## antipolar orthorhombic (Pbca) HfO2 with Al on 12.5% of the cation sites, Ce on 6.25% of the cation sites and compensating vacancies on 3.12% of the O sites, stress-free, one quasi-random Hf26Al4Ce2O62 cell
LDA results
remark: not checked against measurements
shortest edge of the pseudocubic cell: 4.962 Å
middle edge of the pseudocubic cell: 4.995 Å
longest edge of the pseudocubic cell: 5.100 Å

## antipolar orthorhombic (Pbca) Hf0.5Zr0.5O2 doped with 6.25 cat.% Sc, charge-compensated by oxygen vacancies on 1.56% of the O sites, zero stress, one Hf15Zr15Sc2O63 special quasirandom structure (SQS)
LDA results
remark: not checked against measurements
shortest edge of the pseudocubic cell: 4.968 Å
middle edge of the pseudocubic cell: 5.027 Å
longest edge of the pseudocubic cell: 5.185 Å

## monoclinic (P21/c) HfO2 with Y on 12.5% of the cation sites and Ta on 12.5% of the cation sites, stress-free, one quasi-random Hf24Y4Ta4O64 cell
GGA-PBEsol results
remark: not checked against measurements
shortest edge of the pseudocubic cell: 5.114 Å
middle edge of the pseudocubic cell: 5.199 Å
longest edge of the pseudocubic cell: 5.280 Å

## Hf0.5Zr0.5O2 with the monoclinic P21/c structure, Cr acceptors on 6.25% of the cation sublattice, O-site vacancies (1.56%) providing charge compensation, zero stress, one Hf15Zr15Cr2O63 special quasirandom structure (SQS)
r²SCAN+rVV10 results
remark: not checked against measurements
shortest edge of the pseudocubic cell: 5.110 Å
middle edge of the pseudocubic cell: 5.170 Å
longest edge of the pseudocubic cell: 5.293 Å

## polar orthorhombic (Pca21) HfO2 with Ti on 6.25% of the cation sites, lattice-matched to the polar phase's (001) plane under -1% biaxial strain, own minimum-energy orientation, cation disorder from a single Hf30Ti2O64 SQS
GGA-PBEsol results
remark: not checked against measurements
shortest edge of the pseudocubic cell: 4.949 Å
middle edge of the pseudocubic cell: 5.060 Å
longest edge of the pseudocubic cell: 5.167 Å

## HfO2 with the monoclinic P21/c structure, Ca acceptors on 9.38% of the cation sublattice, O-site vacancies (4.69%) providing charge compensation, zero stress, one Hf29Ca3O61 special quasirandom structure (SQS)
r²SCAN+rVV10 results
remark: not checked against measurements
shortest edge of the pseudocubic cell: 5.133 Å
middle edge of the pseudocubic cell: 5.195 Å
longest edge of the pseudocubic cell: 5.284 Å

## tetragonal (P42/nmc) ZrO2 with La on 6.25% of the cation sites and compensating vacancies on 1.56% of the O sites, clamped to the polar phase's (001) plane at -3% biaxial strain, in its own lowest orientation, one quasi-random Zr30La2O63 cell
r²SCAN results
remark: not checked against measurements
shortest edge of the pseudocubic cell: 4.946 Å
middle edge of the pseudocubic cell: 5.157 Å
longest edge of the pseudocubic cell: 5.315 Å

## charge-compensated Bi-doped tetragonal ZrO2 (P42/nmc) with Bi on 6.25% of cation sites and vacancies on 1.56% of O sites, zero stress, one Zr30Bi2O63 special quasirandom structure (SQS)
GGA-PBEsol results
remark: not checked against measurements
shortest edge of the pseudocubic cell: 5.094 Å
middle edge of the pseudocubic cell: 5.096 Å
longest edge of the pseudocubic cell: 5.201 Å

## HfO2 with the monoclinic P21/c structure, La acceptors on 6.25% of the cation sublattice, O-site vacancies (1.56%) providing charge compensation, lattice-matched to the polar phase's (111) plane under -3% biaxial strain, own minimum-energy orientation, cation disorder from a single Hf30La2O63 SQS
GGA-PBEsol results
remark: not checked against measurements
shortest edge of the pseudocubic cell: 5.072 Å
middle edge of the pseudocubic cell: 5.133 Å
longest edge of the pseudocubic cell: 5.302 Å

## charge-compensated Ca-doped tetragonal Hf0.5Zr0.5O2 (P42/nmc) with Ca on 6.25% of cation sites and vacancies on 3.12% of O sites, lattice-matched to the polar phase's (001) plane under 0% biaxial strain, own minimum-energy orientation, cation disorder from a single Hf15Zr15Ca2O62 SQS
LDA results
remark: not checked against measurements; the tetragonal cell is distorted, and is tetragonal only on average
shortest edge of the pseudocubic cell: 5.002 Å
middle edge of the pseudocubic cell: 5.037 Å
longest edge of the pseudocubic cell: 5.201 Å

## charge-compensated Ga-doped tetragonal Hf0.5Zr0.5O2 (P42/nmc) with Ga on 12.5% of cation sites and vacancies on 3.12% of O sites, lattice-matched to the polar phase's (111) plane under -2% biaxial strain, own minimum-energy orientation, cation disorder from a single Hf14Zr14Ga4O62 SQS
GGA-PBEsol results
remark: not checked against measurements; the tetragonal cell is distorted, and is tetragonal only on average
shortest edge of the pseudocubic cell: 5.031 Å
middle edge of the pseudocubic cell: 5.060 Å
longest edge of the pseudocubic cell: 5.132 Å

## monoclinic (P21/c) Hf0.5Zr0.5O2, clamped to the polar phase's (101) plane at -1% biaxial strain, in its own lowest orientation, one quasi-random Hf16Zr16O64 cell
r²SCAN+rVV10 results
remark: not checked against measurements; the monoclinic phase is strongly distorted
shortest edge of the pseudocubic cell: 4.989 Å
middle edge of the pseudocubic cell: 5.175 Å
longest edge of the pseudocubic cell: 5.487 Å

## monoclinic (P21/c) ZrO2 with Al on 6.25% of the cation sites and W on 3.12% of the cation sites, stress-free, one quasi-random Zr29Al2WO64 cell
HSE results
remark: not checked against measurements
shortest edge of the pseudocubic cell: 5.121 Å
middle edge of the pseudocubic cell: 5.142 Å
longest edge of the pseudocubic cell: 5.335 Å

## t-phase ZrO2 (space group P42/nmc) with 3.12 cation% La and 3.12 cation% Nb, zero stress, one Zr30LaNbO64 special quasirandom structure (SQS)
GGA-PBEsol results
remark: not checked against measurements
shortest edge of the pseudocubic cell: 5.082 Å
middle edge of the pseudocubic cell: 5.090 Å
longest edge of the pseudocubic cell: 5.198 Å

## polar orthorhombic (Pca21) Hf0.5Zr0.5O2 with Si on 6.25% of the cation sites, lattice-matched to the polar phase's (001) plane under -2% biaxial strain, own minimum-energy orientation, cation disorder from a single Hf15Zr15Si2O64 SQS
r²SCAN results
remark: not checked against measurements
shortest edge of the pseudocubic cell: 4.934 Å
middle edge of the pseudocubic cell: 5.108 Å
longest edge of the pseudocubic cell: 5.213 Å

## tetragonal (P42/nmc) Hf0.5Zr0.5O2 co-doped with La on 12.5% and Ti on 6.25% of the cation sites, with compensating vacancies on 3.12% of the O sites, zero stress, one Hf13Zr13La4Ti2O62 special quasirandom structure (SQS)
r²SCAN+rVV10 results
remark: not checked against measurements; the tetragonal cell is distorted, and is tetragonal only on average
shortest edge of the pseudocubic cell: 5.133 Å
middle edge of the pseudocubic cell: 5.153 Å
longest edge of the pseudocubic cell: 5.205 Å

## HfO2 with the monoclinic P21/c structure, Ba acceptors on 3.12% of the cation sublattice, O-site vacancies (1.56%) providing charge compensation, lattice-matched to the polar phase's (001) plane under +3% biaxial strain, own minimum-energy orientation, cation disorder from a single Hf31BaO63 SQS
r²SCAN+rVV10 results
remark: not checked against measurements
shortest edge of the pseudocubic cell: 5.086 Å
middle edge of the pseudocubic cell: 5.170 Å
longest edge of the pseudocubic cell: 5.410 Å

## monoclinic (P21/c) Hf0.5Zr0.5O2 with La on 6.25% of the cation sites, Ce on 3.12% of the cation sites and compensating vacancies on 1.56% of the O sites, stress-free, one quasi-random Zr15Hf14La2CeO63 cell
HSE results
remark: not checked against measurements
shortest edge of the pseudocubic cell: 5.179 Å
middle edge of the pseudocubic cell: 5.231 Å
longest edge of the pseudocubic cell: 5.336 Å

## monoclinic (P21/c) Hf0.5Zr0.5O2 with B on 12.5% of the cation sites and compensating vacancies on 3.12% of the O sites, stress-free, one quasi-random Hf14Zr14B4O62 cell
r²SCAN results
remark: not checked against measurements
shortest edge of the pseudocubic cell: 5.145 Å
middle edge of the pseudocubic cell: 5.159 Å
longest edge of the pseudocubic cell: 5.299 Å

## Ce-doped monoclinic Hf0.5Zr0.5O2 (P21/c) with 6.25% of cation sites substituted, lattice-matched to the polar phase's (001) plane under +2% biaxial strain, own minimum-energy orientation, cation disorder from a single Hf15Zr15Ce2O64 SQS
LDA results
remark: not checked against measurements
shortest edge of the pseudocubic cell: 5.116 Å
middle edge of the pseudocubic cell: 5.125 Å
longest edge of the pseudocubic cell: 5.319 Å

## HfO2 with the monoclinic P21/c structure, Gd acceptors on 6.25% of the cation sublattice, O-site vacancies (1.56%) providing charge compensation, lattice-matched to the polar phase's (111) plane under +2% biaxial strain, own minimum-energy orientation, cation disorder from a single Hf30Gd2O63 SQS
LDA results
remark: not checked against measurements
shortest edge of the pseudocubic cell: 4.921 Å
middle edge of the pseudocubic cell: 5.072 Å
longest edge of the pseudocubic cell: 5.271 Å

## antipolar orthorhombic (Pbca) HfO2 doped with 3.12 cat.% Sr, charge-compensated by oxygen vacancies on 1.56% of the O sites, lattice-matched to the polar phase's (111) plane under -1% biaxial strain, own minimum-energy orientation, cation disorder from a single Hf31SrO63 SQS
LDA results
remark: not checked against measurements
shortest edge of the pseudocubic cell: 4.947 Å
middle edge of the pseudocubic cell: 5.010 Å
longest edge of the pseudocubic cell: 5.172 Å

## Si-doped monoclinic HfO2 (P21/c) with 6.25% of cation sites substituted, zero stress, one Hf30Si2O64 special quasirandom structure (SQS)
GGA-PBEsol results
remark: not checked against measurements
shortest edge of the pseudocubic cell: 5.100 Å
middle edge of the pseudocubic cell: 5.106 Å
longest edge of the pseudocubic cell: 5.314 Å

## P21/c-phase Hf0.5Zr0.5O2 with an uncompensated oxygen-vacancy concentration of 1.56% of oxygen sites, lattice-matched to the polar phase's (111) plane under 0% biaxial strain, own minimum-energy orientation, cation disorder from a single Hf16Zr16O63 SQS
r²SCAN+rVV10 results
remark: not checked against measurements; the monoclinic phase is strongly distorted
shortest edge of the pseudocubic cell: 5.070 Å
middle edge of the pseudocubic cell: 5.182 Å
longest edge of the pseudocubic cell: 5.392 Å

## charge-compensated Er-doped tetragonal HfO2 (P42/nmc) with Er on 6.25% of cation sites and vacancies on 1.56% of O sites, lattice-matched to the polar phase's (111) plane under 0% biaxial strain, own minimum-energy orientation, cation disorder from a single Hf30Er2O63 SQS
LDA results
remark: not checked against measurements; the tetragonal cell is distorted, and is tetragonal only on average
shortest edge of the pseudocubic cell: 5.034 Å
middle edge of the pseudocubic cell: 5.043 Å
longest edge of the pseudocubic cell: 5.098 Å

## antipolar orthorhombic (Pbca) ZrO2 with Al on 6.25% of the cation sites, Ce on 3.12% of the cation sites and compensating vacancies on 1.56% of the O sites, stress-free, one quasi-random Zr29Al2CeO63 cell
GGA-PBEsol results
remark: not checked against measurements
shortest edge of the pseudocubic cell: 5.028 Å
middle edge of the pseudocubic cell: 5.074 Å
longest edge of the pseudocubic cell: 5.223 Å

## tetragonal (P42/nmc) HfO2 with N on 3.12% of the anion sites and compensating vacancies on 1.56% of the O sites, clamped to the polar phase's (111) plane at -2% biaxial strain, in its own lowest orientation, Hf32O61N2 cell
GGA-PBEsol results
remark: not checked against measurements; the tetragonal cell is distorted, and is tetragonal only on average
shortest edge of the pseudocubic cell: 5.060 Å
middle edge of the pseudocubic cell: 5.076 Å
longest edge of the pseudocubic cell: 5.185 Å

## tetragonal (P42/nmc) ZrO2 co-doped with Al on 12.5% and Ti on 6.25% of the cation sites, with compensating vacancies on 3.12% of the O sites, zero stress, one Zr26Al4Ti2O62 special quasirandom structure (SQS)
HSE results
remark: not checked against measurements; the tetragonal cell is distorted, and is tetragonal only on average
shortest edge of the pseudocubic cell: 5.040 Å
middle edge of the pseudocubic cell: 5.057 Å
longest edge of the pseudocubic cell: 5.237 Å

## charge-compensated Mg-doped tetragonal ZrO2 (P42/nmc) with Mg on 3.12% of cation sites and vacancies on 1.56% of O sites, lattice-matched to the polar phase's (111) plane under +3% biaxial strain, own minimum-energy orientation, cation disorder from a single Zr31MgO63 SQS
LDA results
remark: not checked against measurements; the tetragonal cell is distorted, and is tetragonal only on average
shortest edge of the pseudocubic cell: 5.074 Å
middle edge of the pseudocubic cell: 5.094 Å
longest edge of the pseudocubic cell: 5.185 Å

## O-deficient Ca-doped monoclinic Hf0.5Zr0.5O2 (P21/c), 3.12% of cations replaced by Ca, 1.56% of O sites vacant to balance the dopant and 3.12% more vacant and uncompensated, zero stress, one Zr16Hf15CaO61 special quasirandom structure (SQS)
LDA results
remark: not checked against measurements
shortest edge of the pseudocubic cell: 5.071 Å
middle edge of the pseudocubic cell: 5.154 Å
longest edge of the pseudocubic cell: 5.235 Å

## P42/nmc Hf0.5Zr0.5O2 containing 6.25 cation% Y, compensating O vacancies on 1.56% and further uncompensated O vacancies on 1.56% of the O sites, zero stress, one Hf15Zr15Y2O62 special quasirandom structure (SQS)
r²SCAN results
remark: not checked against measurements; the tetragonal cell is distorted, and is tetragonal only on average
shortest edge of the pseudocubic cell: 5.112 Å
middle edge of the pseudocubic cell: 5.113 Å
longest edge of the pseudocubic cell: 5.180 Å

## charge-compensated Ca-doped tetragonal HfO2 (P42/nmc) with Ca on 3.12% of cation sites and vacancies on 1.56% of O sites, zero stress, one Hf31CaO63 special quasirandom structure (SQS)
r²SCAN results
remark: not checked against measurements; the tetragonal cell is distorted, and is tetragonal only on average; the atoms moved further after the cell was relaxed, which leaves some stress
shortest edge of the pseudocubic cell: 5.074 Å
middle edge of the pseudocubic cell: 5.074 Å
longest edge of the pseudocubic cell: 5.190 Å